First-principles data

Task: estimate the DFT (PBEsol) result for Nb$_2$C [No. 58].
Answer: electron-phonon coupling constant λ 0.313 and mean free path of electrons at room temperature 7.744 nm

Task: estimate the DFT (r2SCAN) result for MoNb$_4$N$_5$ [No. 38].
Answer: electron-phonon coupling constant λ 0.322 and mean free path of electrons at room temperature 10.37 nm

Task: estimate the DFT (r2SCAN) result for AlSc$_3$O [No. 47] (same cell size and shape as Sc$_3$InO).
Answer: electron-phonon coupling constant λ 0.336 and mean free path of electrons at room temperature 5.203 nm

Q: What does DFT (PBEsol) give for YNi3ZnAl [P2/m] (on the lattice of CaNi3ZnAl)?
A: The electron-phonon coupling constant λ is 0.292 and the mean free path of electrons at room temperature is 7.817 nm.